{"formula": "La₃ScSe₆", "sg": "No. 167", "xc": "r2SCAN+rVV10", "formation energy from the elements [eV per atom]": -2.20}
{"formula": "lithiated spinel LiTiO₂", "xc": "r2SCAN", "formation energy from the elements [eV per atom]": -2.83}
{"formula": "Li₃MoBr₆", "sg": "No. 189", "xc": "r2SCAN+D4", "formation energy from the elements [eV per atom]": -1.34}
{"formula": "Ba₄Rh₅Zn₃", "sg": "No. 38", "xc": "r2SCAN", "formation energy from the elements [eV per atom]": -0.25}